{"formula": "Cd5Tl2Se8 (100) surface", "sg": "I-4m2", "xc": "r2SCAN+rVV10", "valence band maximum below the vacuum level [eV]": 6.0}
{"formula": "Ba3P6O6N8 (10-10) surface", "sg": "P-3", "xc": "r²SCAN", "valence band maximum below the vacuum level [eV]": 5.2}
{"formula": "ZnCaSeS (11-20) surface", "sg": "P3m1", "xc": "r²SCAN", "valence band maximum below the vacuum level [eV]": 4.9}
{"formula": "Tm2TeO6 (110) surface", "sg": "P42/mnm", "xc": "r²SCAN", "remark": "4f levels left out", "valence band maximum below the vacuum level [eV]": 6.7}
{"formula": "double perovskite ReSr2LiO6 (101) surface", "sg": "I4/m", "xc": "r2SCAN+rVV10", "valence band maximum below the vacuum level [eV]": 5.1}
{"formula": "CaSr3O4 (201) surface", "sg": "Cmmm", "xc": "r²SCAN", "valence band maximum below the vacuum level [eV]": 3.8}
{"formula": "Ga2SbP", "sg": "P-4m2", "case": "(112) surface", "xc": "r²SCAN", "valence band maximum below the vacuum level [eV]": 5.0}
{"formula": "ScAlO3", "sg": "R-3", "case": "(01-12) surface", "xc": "r²SCAN", "valence band maximum below the vacuum level [eV]": 5.7}
{"formula": "ZnGeS3O12 (11-20) surface", "sg": "R3c", "xc": "r²SCAN", "valence band maximum below the vacuum level [eV]": 8.2}
{"formula": "barium gallate (BaGa2O4)", "sg": "P21/m", "case": "(010) surface plane", "xc": "r²SCAN", "valence band maximum below the vacuum level [eV]": 4.6}
{"formula": "TlBH4", "sg": "F-43m", "case": "(210) surface", "xc": "r²SCAN", "valence band maximum below the vacuum level [eV]": 6.5}
{"formula": "Li5AsS4Br2 (010) surface", "sg": "Amm2", "xc": "r2SCAN+rVV10", "valence band maximum below the vacuum level [eV]": 6.9}
{"formula": "scandium hydroxide (Sc(OH)3)", "sg": "R-3", "case": "(02-21) surface plane", "xc": "r²SCAN", "valence band maximum below the vacuum level [eV]": 6.5}
{"formula": "NbO5As (001) surface", "sg": "P4/n", "xc": "r²SCAN", "valence band maximum below the vacuum level [eV]": 9.3}
{"formula": "tungsten tetrachloride (WCl4)", "sg": "C2/m", "case": "(001) surface plane", "xc": "r2SCAN+rVV10", "valence band maximum below the vacuum level [eV]": 5.9}
{"formula": "cubic La2O3", "sg": "Ia-3", "case": "(111) surface", "xc": "r2SCAN+rVV10", "valence band maximum below the vacuum level [eV]": 5.0}
{"formula": "Ga3Ba3N5 (100) surface", "sg": "C2/c", "xc": "r²SCAN", "valence band maximum below the vacuum level [eV]": 2.0}
{"formula": "Ag2SrSe2 (10-11) surface", "sg": "P-3m1", "xc": "r2SCAN+rVV10", "valence band maximum below the vacuum level [eV]": 4.6}
{"formula": "Hf2Y2O5Se2 (001) surface", "sg": "I4/mmm", "xc": "r²SCAN", "valence band maximum below the vacuum level [eV]": 6.7}
{"formula": "chalcopyrite magnesium germanium arsenide (110) surface", "xc": "r²SCAN", "valence band maximum below the vacuum level [eV]": 5.4}
{"formula": "pseudobrookite-type cobalt dititanate (023) surface", "xc": "PBEsol", "valence band maximum below the vacuum level [eV]": 4.8}
{"formula": "W2ScCsO8 (0001) surface", "sg": "P-3m1", "xc": "r²SCAN", "valence band maximum below the vacuum level [eV]": 6.6}
{"formula": "Mg4TeSe2S (114) surface", "sg": "P-4m2", "xc": "r2SCAN+rVV10", "valence band maximum below the vacuum level [eV]": 6.0}
{"formula": "InGeS3 (0001) surface", "sg": "R-3", "xc": "r2SCAN+rVV10", "valence band maximum below the vacuum level [eV]": 6.5}